Computed values

| formula | system | method | remark | O-H bond distance [angstrom] | O-Si bond distance [angstrom] | O(surface)-Hf(adsorbate) bond distance [angstrom] |
|---|---|---|---|---|---|---|
| (101) face of alpha-cristobalite SiO₂ carrying 4.9 hydroxyls per square nanometre as single silanols | surface O atom (bonded to H and Si, and to Hf of the adsorbate; level with the adsorbate-free surface's top heavy atom) beside the adsorbed product of the step O-HfI3* + H2S → O-HfI2(SH)* + HI (earlier: HfI4 binds at O-H and loses I as HI), at a coverage of 0.61/nm² | r2SCAN+rVV10 | the product may have lower forms | 0.97 | 1.68 | 2.35 |